{"compound": "monoclinic tantalum niobium vanadium carbide (TaNb5V2C4)", "space_group": "Pm, monoclinic", "method": "r²SCAN+D3(BJ)", "density of states within about 0.4 eV of the Fermi level [states/eV per atom]": 0.421}
{"compound": "Cu3SbS4", "space_group": "Pmn21", "system": "Si substituting for Cu (site 1 of 2), 1 in 12", "method": "BEEF-vdW", "density of states within about 0.4 eV of the Fermi level [states/eV per atom]": 0.467}
{"compound": "Zr3TiMoC5", "space_group": "Cm", "system": "neutral C vacancy (site 2 of 5), 30-atom cell", "method": "DFT-HSE06", "density of states within about 0.4 eV of the Fermi level [states/eV per atom]": 0.251}
{"compound": "monoclinic MnFe2Pt2Ni5 intermetallic", "space_group": "C2/m, monoclinic", "method": "DFT-HSE06", "density of states within about 0.4 eV of the Fermi level [states/eV per atom]": 0.279, "spin polarisation near the Fermi level [%]": -32.72, "largest spin moment on one atom [μB]": 3.926}